DFT results

DFT-r2SCAN predicts that RbGa$_2$P$_5$O$_{16}$ (space group Pc) has a formation enthalpy of -2.3 eV atom⁻¹.
DFT-r2SCAN gives TaNb$_2$Mo$_2$ (space group Cmcm) a shear modulus of 60.0 GPa, a Young modulus of 165 GPa, a Poisson's ratio of 0.37, a mass per unit volume of 11 g cm⁻³, a bulk modulus (K) of 216 GPa and a Ranganathan–Ostoja-Starzewski anisotropy index of 1.3.